First-principles data

formula & case & functional & remark & result \\
\hline
B in place of Si at the interface of Al(001) on Si(001) & 1.69×10¹⁴ per cm² & DFT-r2SCAN & the contact is strongly strained; a lone dopant may differ; an idealized interface; this method failed its lab check & interfacial segregation energy (Si bulk reference) -0.54 eV \\
TiSe/4H-SiC(000-1) & - & DFT-r2SCAN & - & γ_int 2.06 J/m2 \\
SrH2(100)/As2Te3(001) stack & - & r2SCAN+rVV10 with HSE06 band edges & - & VBM of SrH2 relative to As2Te3 -1.76 eV; CBM of SrH2 relative to As2Te3 1.78 eV \\
MoC(11-20)/CaMgC2O6(10-11) stack & - & r2SCAN+rVV10 & - & minimum atom–atom distance between film and substrate 2.29 angstrom; interfacial dipole energy 1.26 eV \\